Computed values

Crystal & Space group & System & Functional & Remark & Result \\
\hline
NaAlH$_4$ & I4$_1$/a & - & DFT-HSE06 & - & calculated direct gap E$_g$^dir 5.96 eV \\
Rh$_6$BeAl$_5$ & P4/mmm & (001) surface plane & DFT-r2SCAN & - & E$_{vac}$ − E$_F$ 4.50 eV \\
CrAu$_7$Bi & C2/m & - & PET-OMat, harmonic, on a structure that the potential relaxed and DFT didn't & - & frequency of the softest zone-centre optic mode with a machine-learning interatomic potential (negative when imaginary) 3 1/cm; highest zone-centre mode wavenumber from an ML force field neglecting LO/TO splitting 176 1/cm; lowest cell-doubling zone-boundary phonon frequency (MLIP, imaginary modes shown as negative) -1 1/cm; highest phonon frequency from a machine-learned interatomic potential 178 1/cm \\
ScZr$_4$Ti$_3$Fe$_{16}$ & R3m & - & DFT-r2SCAN & - & shear modulus of elasticity 84 GPa; elastic modulus 209 GPa \\
Li$_{10}$MnFe$_6$(AsO$_4$)(PO$_4$)$_7$ & P1 & - & r²SCAN+U & - & V/N 10.4 A^3/atom \\
CaSn$_2$O$_4$ & Imma & - & DFT-r2SCAN & - & average voltage vs. Li down to 1.5 V 1.88 V; specific capacity for lithium down to 1.5 V 105 mAh/g; volumetric change when discharged against lithium to a 1.5 V cut-off 6 %; share of the capacity that could be charge-compensated by complete reduction of tin 100 % \\
LiCoAs & P4/nmm & double counting: fixed, kelvin: 600 & PBEsol+DMFT at 600 K with a fixed double counting & - & magnetic-ion contribution to the states at the poorer edge of the DMFT gap (0 if there is no gap or a wide band sets it) 0.00 % \\
YMo2N5 & P-1 & - & DFT-r2SCAN & - & net magnetic moment μ 0.00 μ_B/atom \\
Ga$_2$TeF$_4$ & Pc & - & r²SCAN+rVV10 & - & formation energy -2.29 eV per atom \\
RuNbO$_5$ & P-1 & - & HSE06+D3 & - & V/N 11.2 A^3/atom \\
Ni$_2$Pd$_4$CuAu & P4/mmm & (110) surface plane & DFT-r2SCAN & - & γ$_{surf}$ 1.64 J/m2 \\
Al$_3$TiO$_6$ & R32 & - & DFT-r2SCAN & - & mass density 4.15 g/cm³; energy above the lowest-energy combination of other phases 64 meV atom⁻¹; cohesive energy (E$_{coh}$) 6.46 eV per atom \\
In$_2$NbO$_5$ & Cc & - & DFT-r2SCAN & - & mass density 6.08 g/cm³; energy above the lowest-energy combination of other phases 48 meV atom⁻¹; cohesive energy (E$_{coh}$) 5.40 eV per atom \\
Zn$_3$MnVN$_4$ & P-4 & - & DFT-r2SCAN & the magnetic order is undecided & max. atomic moment 3.51 μB; magnetic polarization J 0.00 T; absolute value of the spin polarization at E$_F$ 0.00 %; lowest energy among non-FM spin configurations, referenced to FM -2 meV per magnetic atom \\
VTcO$_4$ & I4$_1$md & - & r²SCANh & - & max. atomic moment 1.62 μB; magnetic polarization J 0.00 T; lowest energy among non-FM spin configurations, referenced to FM -10 meV per magnetic atom \\
Ga3Se4 & P2 & - & r²SCAN+rVV10 & - & net magnetic moment μ 0.00 μ_B/atom \\
FePtInO$_5$ & P-1 & - & r²SCAN+U & - & calculated direct gap E$_g$^dir 1.70 eV \\
YCoMnO$_5$ & Pbam & - & r²SCAN+U & - & formation energy -2.30 eV per atom \\
diopside-type CaMgGe$_2$O$_6$ & - & (11-1) surface plane & DFT-r2SCAN & - & γ$_{surf}$ 1.14 J/m2 \\
LaIn2 & Imma & - & derived from r²SCAN and from the RPA on formation and cohesion (on r²SCAN's orbitals) & - & RPA–DFT formation energy discrepancy 0.09 eV per atom \\
LiBaLaIrO$_6$ & F-43m & (221) surface plane & DFT-r2SCAN & perhaps lowered by a distortion & γ$_{surf}$ 0.81 J/m2 \\
Sr$_2$YMnO$_5$ & P2$_1$/m & - & r²SCAN+U & - & mass density 5.16 g/cm³; energy above the lowest-energy combination of other phases 63 meV atom⁻¹ \\
Nb$_2$Fe$_3$Si & P6$_3$/mmc & - & DFT-r2SCAN & - & formation energy -0.35 eV per atom \\
Ra$_2$LaTaO$_6$ & R-3 & - & DFT-HSE06 & - & calculated direct gap E$_g$^dir 5.06 eV; calculated energy gap including spin-orbit interaction 5.03 eV \\